DFT results

When Fe incorporated on the Ga sublattice complexed with Zn incorporated on the Ga sublattice in gallium mononitride (charge 0, spin 2, about C1 symmetry, nucleus: Fe with 4 N at 1.87 to 1.95 Å, part of the defect and with the most spin) is calculated with DD-PBE0 on HSE06 geometries (remark: transition-metal guests' couplings missed their lab check; the orbital term is left out, and may be large), the A_iso(⁵⁷Fe) is -14.4 MHz and the axial component T of the ⁵⁷Fe hyperfine tensor (A∥ = a_iso + 2T) is 1.97 MHz.